Crystal & Theory & net magnetization [μ_B/atom] \\
\hline
chalcopyrite manganese germanium diphosphide & r²SCAN+rVV10 & 0.00 \\